DFT results

Ga2 P2 Rb2 S9 (Pmn21) by r²SCAN and r²SCAN+rVV10 -> largest Pockels coefficient 2.23 pm/V, largest n3r 17.5 pm/V, largest n3r over the permittivity along the field 2.81 pm/V